When the reaction HfCp(NMe2)3 → C11H22HfN3* + H* (by C-H scission; HfCp(NMe2)3 = (cyclopentadienyl)tris(dimethylamido)hafnium) at a full inhibitor layer of methanethiol (bound by MeSH → CH3S* + ½ H2; 6.3 per nm²) on bare ruthenium(0001) (1.57 nm² cell) is calculated with rev-vdW-DF2//r2SCAN+rVV10 (remark: not checked against measurements; a product has no bond to the surface, and might desorb; the inhibitors move aside, over an unknown barrier), the reaction energy to the adsorbed products, relative to the separated reactants is 0.95 eV.